First-principles data

- BiSrAsO6 (space group P312), under biaxial strain of -1.2% in the (0001) plane: HSE lattice constant a 5.156 Å, lattice constant c 5.454 Å, density 6.184 g/cm³, mean distance to the nearest neighbour 1.941 Å, shortest distance from Sr to its first shell of neighbours 2.540 Å, longest distance from Sr to its first shell of neighbours 2.540 Å